When a tungsten dopant on a zinc site (WZn) (site 2 of 3) in zinc molybdenum oxide Zn3Mo2O9 (space group P2_1/m, monoclinic) (1 in 6) is calculated with optPBE-vdW, the total magnetic moment per cell is 1.998 Bohr magnetons and the largest on-site spin moment is 1.359 Bohr magnetons.
When Mo substituting for Sn in L12 Pd3Sn (space group Pm-3m) (1 in 8) is calculated with LDA+SOC (remark: doubtful: the moment doesn't fit the electron count, so bands are partly filled on this k-mesh), the total magnetic moment per cell is 1.355 Bohr magnetons, the largest on-site spin moment is 0.591 Bohr magnetons and the magnitude of the largest atomic orbital magnetic moment is 0.021 Bohr magnetons.